C₆H₁₄CuN₄O₁₂ (space group P1̄, triclinic)
functional: r2SCAN+D3(BJ)
net magnetic moment: 0.03 μB/atom

Ti2Ni4AlGa (space group P4/mmm)
functional: LDA
remark: doubtful: it relaxed to a cell whose proportions differ from the given one's by over 8%
formation energy: -0.49 eV/atom

Al₂Mg₂O₅ (space group P6₃/mmc, hexagonal)
functional: PBEsol
static dielectric constant: 10.2

Cu₃Hg₄Pt (space group Pmmm, orthorhombic)
functional: HSE06
formation energy: 0.01 eV/atom